First-principles data

Formula & Space group & Case & Functional & Remark & Result \\
\hline
monoclinic AgF$_{3}$ & C2/m & - & rev-vdW-DF2 & doubtful: a missing or small moment may come from starting with too little spin, or none & reflectivity R(λ = 589 nm) 30.43 %; real part of the complex refractive index at 589 nm 2.754; imaginary part of the refractive index at 589 nm 1.320; real part of the complex refractive index at 193 nm 1.105; imaginary part of the refractive index at 193 nm 0.028 \\
Ce2AsCl2I & P4mm & - & PET-OMat-S (machine-learned potential) & without LO-TO splitting & highest optical phonon frequency at Γ 237 cm^-1 \\
trigonal PdPtCoTe$_{6}$ & P312 & - & MACE-MPA-0 (machine-learned potential) & without LO-TO splitting & highest optical phonon frequency at Γ 213 cm^-1 \\
tetragonal MgAg$_{2}$MoSe$_{4}$ & I$\bar{4}$ & - & hybrid DFT (HSE06) & not the ground state & direction-averaged hole mass m$_{h}$ (harmonic mean) 1.126 m_0; Voigt–Reuss–Hill shear modulus 12.84 GPa; VRH Young's modulus 35.40 GPa; C$_{11}$ 61.16 GPa; C$_{12}$ 41.85 GPa; C$_{13}$ 43.14 GPa \\
orthorhombic CdHgSSe & Ima2 & +1% biaxial strain in the (001) plane & DFT (r2SCAN) & - & unit cell dimension a 8.624 Å; cell parameter along the b axis 8.614 Å; unit cell dimension c 11.90 Å; mass per unit volume 6.371 g/cm³; mean distance to the closest neighbouring atom 2.592 Å; shortest Hg–X distance (X in the first shell) 2.586 Å \\
orthorhombic PtPdGe$_{2}$ & Pmn2$_{1}$ & +1.5% biaxial strain in the (001) plane & DFT (r2SCAN) & - & distance from platinum to the furthest atom in its first coordination sphere 3.020 Å; relative change in the (001) interplanar spacing -1.532 % \\
orthorhombic Sn$_{2}$Si$_{11}$C & Imm2 & - & hybrid DFT (HSE06) & - & theoretical band gap E$_{g}$ 0.0 eV \\
tetragonal Fe$_{2}$NiPd & P4/mmm & - & r2SCAN+SOC & - & magnetic moment 1.7 Bohr magnetons per atom \\